Simulation summary

HgBeSe2 (I-42d)
functional: DFT-r2SCAN
maximum phonon frequency: 496 cm-1
frequency of the highest longitudinal optical (LO) mode at the Γ point: 496 cm-1
average phonon frequency: 203 cm-1
Debye temperature from the mean phonon frequency: 389 K
largest phonon DOS gap: 210 cm-1
ZPVE: 37.7 meV/atom